Calculated properties

DFT (r2SCAN) run on GaAlAs2 (space group P-4m2) in which C replaces 3.12% of the Ga atoms (3.4×10²⁰ cm⁻³), ordered-alloy model, periodic arrangement of neutral dopant atoms, cell size and shape as in the undoped r2SCAN bulk (remark: not checked against measurements) finished: average relative change in lattice parameter for an unconstrained cell = -0.220 %, Δc/c upon cell relaxation = -0.231 %, basal-plane strain upon cell relaxation = -0.215 %, dopant lattice expansion coefficient β = (Δa/a)/N = -6.44 Å^3, calculated bandgap shift caused solely by the dopants' lattice strain = 0.021 eV
DFT (r2SCAN) run on InAlP2 (space group P-4m2) in which Ge replaces 3.12% of the In atoms (3.4×10²⁰ cm⁻³), ordered-alloy model, periodic arrangement of neutral dopant atoms, cell size and shape as in the undoped r2SCAN bulk (remark: not checked against measurements) finished: average relative change in lattice parameter for an unconstrained cell = -0.069 %, Δc/c upon cell relaxation = -0.011 %, basal-plane strain upon cell relaxation = -0.097 %, dopant lattice expansion coefficient β = (Δa/a)/N = -2.01 Å^3, calculated bandgap shift caused solely by the dopants' lattice strain = -0.007 eV
DFT (r2SCAN) run on GaAs:Hf (F-43m, N_Hf = 6.9×10²⁰ cm⁻³, 3.12% of Ga sites), host at its undoped r2SCAN lattice constants, with an ordered array of neutral impurities (remark: rough, as the carriers share unlike valleys) finished: average relative change in lattice parameter for an unconstrained cell = 0.307 %, dopant lattice expansion coefficient β = (Δa/a)/N = 4.48 Å^3
DFT (r2SCAN) run on CdTe (F-43m) with Li on 3.12% of the Cd sites (4.5×10²⁰ cm⁻³), periodic array of neutral dopants, at the undoped r2SCAN+rVV10 lattice (remark: not checked against measurements) finished: average relative change in lattice parameter for an unconstrained cell = -0.186 %, dopant lattice expansion coefficient β = (Δa/a)/N = -4.13 Å^3, calculated bandgap shift caused solely by the dopants' lattice strain = 0.018 eV
r2SCAN+rVV10 run on V-substituted 2H-MoTe2 (P63/mmc, 12.5% of the Mo sublattice, 1.6×10²¹ dopants/cm³), layered bulk crystal, periodically repeated neutral dopants, lattice parameters fixed at the undoped r2SCAN+rVV10 values (remark: not checked against measurements; rough, as the carriers share unlike valleys) finished: average relative change in lattice parameter for an unconstrained cell = -0.062 %, Δc/c upon cell relaxation = -0.643 %, basal-plane strain upon cell relaxation = 0.229 %, dopant lattice expansion coefficient β = (Δa/a)/N = -0.38 Å^3, calculated bandgap shift caused solely by the dopants' lattice strain = -0.040 eV
DFT (r2SCAN) run on anatase TiO2 (I41/amd) with Ge on 3.12% of the Ti sites (9.1×10²⁰ cm⁻³), periodic array of neutral dopants, at the undoped r2SCAN lattice (remark: not checked against measurements) finished: average relative change in lattice parameter for an unconstrained cell = -0.078 %, Δc/c upon cell relaxation = -0.014 %, basal-plane strain upon cell relaxation = -0.110 %, dopant lattice expansion coefficient β = (Δa/a)/N = -0.85 Å^3, calculated bandgap shift caused solely by the dopants' lattice strain = 0.007 eV
DFT (r2SCAN) run on GaSb (F-43m) with Mg on 1.56% of the Ga sites (2.7×10²⁰ cm⁻³), periodic array of neutral dopants, at the undoped r2SCAN+rVV10 lattice finished: average relative change in lattice parameter for an unconstrained cell = 0.070 %, dopant lattice expansion coefficient β = (Δa/a)/N = 2.56 Å^3
DFT (r2SCAN) run on Re-substituted β-Ga2O3 (C2/m, Re on Ga sites, Re/(Re+Ga) = 4.17 at.%, 1.6×10²¹ cm⁻³), neutral dopants in a periodic supercell, site with 6 O neighbours, lattice fixed at the undoped host's r2SCAN values, site symmetry m (remark: not checked against measurements) finished: average relative change in lattice parameter for an unconstrained cell = 0.390 %, relative change in the a lattice constant if the cell were allowed to relax = 0.278 %, b-axis strain for a fully relaxed cell = 0.676 %, relaxed-cell strain normal to the ab plane = 0.217 %, dopant lattice expansion coefficient β = (Δa/a)/N = 2.46 Å^3, calculated bandgap shift caused solely by the dopants' lattice strain = -0.090 eV
DFT (r2SCAN) run on P63mc phase of GaN incorporating 1.2×10²¹ Mn atoms per cm³ in place of 2.78% of its Ga atoms, neutral impurities periodically arranged on sites of 3m symmetry, cell dimensions from r2SCAN for the undoped crystal (remark: not checked against measurements) finished: average relative change in lattice parameter for an unconstrained cell = 0.058 %, Δc/c upon cell relaxation = 0.165 %, basal-plane strain upon cell relaxation = 0.005 %, dopant lattice expansion coefficient β = (Δa/a)/N = 0.47 Å^3, calculated bandgap shift caused solely by the dopants' lattice strain = -0.017 eV
DFT (r2SCAN) run on cubic ZnS (F-43m) with I on 6.25% of the S sites (1.6×10²¹ cm⁻³), periodic array of neutral dopants, at the undoped r2SCAN lattice (remark: not checked against measurements; rough, as the carriers share unlike valleys) finished: average relative change in lattice parameter for an unconstrained cell = 1.206 %, dopant lattice expansion coefficient β = (Δa/a)/N = 7.56 Å^3, calculated bandgap shift caused solely by the dopants' lattice strain = -0.168 eV
r2SCAN+rVV10 run on 2H-WSe2 (P63/mmc) containing 2.0×10²¹ cm⁻³ substitutional Ti_W defects (12.5% of W sites), layered bulk crystal, periodically repeated neutral dopants, lattice parameters fixed at the undoped r2SCAN+rVV10 values (remark: not checked against measurements) finished: average relative change in lattice parameter for an unconstrained cell = 0.157 %, Δc/c upon cell relaxation = -1.060 %, basal-plane strain upon cell relaxation = 0.766 %, dopant lattice expansion coefficient β = (Δa/a)/N = 0.78 Å^3, calculated bandgap shift caused solely by the dopants' lattice strain = -0.058 eV
DFT (r2SCAN) run on Zn2SnO4 (P4122) with Ce on 12.5% of the Sn sites (1.5×10²¹ cm⁻³), periodic array of neutral dopants, at the undoped r2SCAN lattice (remark: not checked against measurements) finished: average relative change in lattice parameter for an unconstrained cell = 0.405 %, Δc/c upon cell relaxation = 0.455 %, basal-plane strain upon cell relaxation = 0.380 %, dopant lattice expansion coefficient β = (Δa/a)/N = 2.63 Å^3, calculated bandgap shift caused solely by the dopants' lattice strain = -0.052 eV
r2SCAN+rVV10 run on 2H-MoTe2 (P63/mmc) with a substitutional S_Te density of 2.6×10²⁰ cm⁻³ (1% of the Te sublattice), layered bulk crystal, periodically repeated neutral dopants, lattice parameters fixed at the undoped r2SCAN+rVV10 values (remark: not checked against measurements) finished: average relative change in lattice parameter for an unconstrained cell = -0.077 %, Δc/c upon cell relaxation = 0.007 %, basal-plane strain upon cell relaxation = -0.119 %, dopant lattice expansion coefficient β = (Δa/a)/N = -2.96 Å^3, calculated bandgap shift caused solely by the dopants' lattice strain = 0.003 eV
DFT (r2SCAN) run on GaSb:Hg (F-43m, N_Hg = 5.5×10²⁰ cm⁻³, 3.12% of Ga sites), neutral dopants in a periodic supercell, undoped r2SCAN+rVV10 lattice parameters finished: average relative change in lattice parameter for an unconstrained cell = 0.151 %, dopant lattice expansion coefficient β = (Δa/a)/N = 2.76 Å^3
r2SCAN+rVV10 run on 2H-MoSe2 (P63/mmc) with a substitutional F_Se density of 6.7×10²⁰ cm⁻³ (2.08% of the Se sublattice), bulk layered crystal, periodic array of neutral dopants, at the undoped r2SCAN+rVV10 lattice, site symmetry m (remark: not checked against measurements; another form is close in energy, and other methods may prefer it) finished: average relative change in lattice parameter for an unconstrained cell = -0.116 %, Δc/c upon cell relaxation = -0.021 %, basal-plane strain upon cell relaxation = -0.164 %, dopant lattice expansion coefficient β = (Δa/a)/N = -1.73 Å^3, calculated bandgap shift caused solely by the dopants' lattice strain = 0.002 eV
DFT (r2SCAN) run on ZnTe (F-43m) with Li on 1.56% of the Zn sites (2.8×10²⁰ cm⁻³), periodic array of neutral dopants, at the undoped r2SCAN+rVV10 lattice (remark: not checked against measurements) finished: average relative change in lattice parameter for an unconstrained cell = -0.013 %, dopant lattice expansion coefficient β = (Δa/a)/N = -0.47 Å^3, calculated bandgap shift caused solely by the dopants' lattice strain = 0.002 eV